Computed values

Crystal, Symmetry, Case, Theory, Density of electronic states g(E) within roughly 0.2 eV on either side of the Fermi level [states/eV per atom]
Ba2Pd3, No. 71, -, HISS, 0.188
MoCuAl4, No. 139, constrained to the TiCuAl4 lattice, WC, 0.158